When rhombohedral MoIr (10-10) (space group R-3m) (thickness t = 6.3 Å) is calculated with RPBE, the vacuum work function is 4.46 eV.